* CsRb3Br4F4 [Amm2]: LAK (remark: doubtful: it includes the strain energy of another functional's geometry) mixing energy relative to RbBrF and CsBrF in the I4/mmm structure 8.333 meV atom⁻¹